1. InGaZnO4 (amorphous, low density, 5.53 g/cm³), O atom (bonded to 1 In, 1 Ga and 1 Zn; 3.59 Å from the defect) at interstitial H (charge -1; as a hydroxyl; nearest metals Ga at 2.4 Å, Zn at 2.5 Å, In at 3.1 Å, Ga at 3.4 Å and Zn at 3.6 Å): LAK on r2SCAN geometries (remark: such values missed their lab check; a learned potential made the glass; metals trap two of the electrons, and in HSE06 such forms are almost never as stable as charge +1; includes a lasting rearrangement of the glass) C_Q (e²qQ/h) of ¹⁷O 4.10 MHz